ordered Ga0.5Al0.5As0.5Sb0.5 in R3m, neutral V_{Sb} defect, 28-atom cell, from the pure elements; GGA-PBE (remark: doubtful: it includes the strain energy of another functional's geometry); ΔEf 1.85 eV
Ga4AlP2As3 in R3m, (11-20) surface, 3.9 Å film; LDA; computed minimum direct band gap 1.826 eV
NbWS4 in P-6m2, neutral W_{Nb} defect, 24-atom cell, from the pure elements; PBE+D3(BJ); ΔEf 0.54 eV
Si3AsP2, 2D sheet; GGA-PBEsol; electron affinity χ 4.10 eV
ordered In0.5Al0.5P in R3m, (11-20) surface plane, 4.0 Å film; r²SCAN+rVV10; valence band maximum below the vacuum level 5.98 eV
Ca2F3Cl in R3m, (11-20) surface plane, 3.9 Å film; PET-MAD-S 1.6 (machine-learned potential); surface energy 0.54 J/m^2
RbNiFeAs2 in I-4m2, (100) surface plane, 7.6 Å film; LDA (remark: doubtful); DOS within ~0.2 eV of EF 0.626 states/eV per atom
ordered Ba0.5Ca0.5WO4 in I-4; GGA-PBE (remark: doubtful: it includes the strain energy of another functional's geometry); ΔHf -2.69 eV atom⁻¹